Calculated properties

Formula & Case & Functional & Remark & log10 of the uptake rate ratio of Cu(111) to HfO$_2$ at 150 °C & log10 of the uptake rate ratio of Cu(111) to HfO$_2$ at 250 °C \\
\hline
clean Cu(111) compared with amorphous HfO$_2$ with an OH density of 6.7 nm⁻² & initial uptake of tetrakis(tert-butoxo)hafnium after the inhibitor bis(dimethylamino)dimethylsilane (100 Pa; a full layer wherever it stays), precursor supplied at 10 Pa & transition-state theory on r2SCAN+rVV10 (no better than guessing on published processes) & this method missed its lab check on sticking probabilities; first steps on ideal surfaces, not a film's selectivity; one patch of a glass that a learned potential made; this approach missed its lab check on selectivity; uptake on HfO2 is rough & 16.4 & 13.8 \\